Calculated properties

Calculations on chd(ads) → cyclo[CH2CHCHCHCHCH](ads) + H(ads) on CO-precovered Mo(110) (10.7 CO per nm²) (1.12 nm² cell, chd: 1,3-cyclohexadiene) with optB88-vdW//rev-vdW-DF2 (remark: the same calculation in rev-vdW-DF2 missed its lab check on clean surfaces' barriers; any barrier to entering the layer is left out) yield an E_TS relative to the gas-phase reactant of 0.43 eV.

With RPBE//rev-vdW-DF2, we obtain for *(CH3)3CNH2 → *CH3C(CH2)(CH3)NH2 + *H on CO*-precovered Ru(0001), 7.9 CO* nm⁻² (periodic surface cell of 1.02 square nanometres) (remark: any barrier to entering the layer is left out) an E_TS relative to the gas-phase reactant of 1.42 eV.

Calculations on the decomposition of surface-bound RhCl(CO)2 to surface-bound Rh(CO)2 and Cl on Rh(111) with 11.9 coadsorbed Al atoms per nm² (periodic surface cell of 1.01 square nanometres) with rev-vdW-DF2 (remark: this method missed its lab check on clean surfaces' barriers; the search may have missed a lower arrangement of the layer) yield an E_TS relative to the gas-phase reactant of -4.07 eV and a transition-state energy relative to that on the clean surface, both referenced to the gas phase of -0.73 eV.

Calculations on the dissociation of adsorbed Si3H8 into adsorbed SiH3SiHSiH3 and H on Cl-covered, Si-terminated tetragonal MoSi2(112) (8.1 Cl nm⁻²) (periodic surface cell of 1.24 square nanometres) with rev-vdW-DF2 (remark: this method missed its lab check on clean surfaces' barriers; the layer has a lower arrangement that the search missed; the surface itself rearranges; the layer rearranges into a higher form than its reference, and a lower one may exist; may include a further rebuilding of the surface) yield an E_TS relative to the gas-phase reactant of 1.39 eV and a transition-state energy relative to that on the clean surface, both referenced to the gas phase of 1.56 eV.

With RPBE//rev-vdW-DF2, we obtain for the reaction SiH3N(CH3)2* → SiH2N(CH3)2* + H* on Si-terminated TaSi2(10-12) precovered with 7.9 Cl per nm² (1.53 nm² cell) (remark: the layer has a lower arrangement that the search missed; the surface itself rearranges; the layer rearranges into a higher form than its reference, and a lower one may exist; may include a further rebuilding of the surface; any barrier to entering the layer is left out) an E_TS relative to the gas-phase reactant of 1.30 eV.

Calculations on the reaction Ir(EtCp)(chd)* → Ir(cyclo[C(CHCH3)CHCHCHCH])(chd)* + H* on Ir(211) precovered with 7.7 CO per nm² (1.82 nm² cell, chd: 1,3-cyclohexadiene) with rev-vdW-DF2 (remark: this method missed its lab check on clean surfaces' barriers; the barrier may be far too high, as the path may not begin at the reactant's lowest pose) yield an E_TS relative to the gas-phase reactant of -0.95 eV.

With r2SCAN+rVV10//rev-vdW-DF2, we obtain for SiH2I2* → SiHI2* + H* on the Si-terminated Mo3Si(110) surface with 3.7 N(CH3)2/nm² preadsorbed (periodic surface cell of 1.35 square nanometres) (remark: the same calculation in rev-vdW-DF2 missed its lab check on clean surfaces' barriers; the layer rearranges into a higher form than its reference, and a lower one may exist; the search may have missed a lower arrangement of the layer; any barrier to entering the layer is left out) an E_TS relative to the gas-phase reactant of -1.27 eV.

Calculations on the reaction Ni(CH2CHCH2)(Cp)* → Ni(CH2CHCH)(Cp)* + H* on Ni/Si-terminated NiSi(111) precovered with 2.6 H per nm² (periodic surface cell of 1.16 square nanometres) with rev-vdW-DF2 (remark: this method missed its lab check on clean surfaces' barriers; the surface itself rearranges; the layer rearranges into a higher form than its reference, and a lower one may exist) yield an E_TS relative to the gas-phase reactant of -0.10 eV and a transition-state energy relative to that on the clean surface, both referenced to the gas phase of 0.58 eV.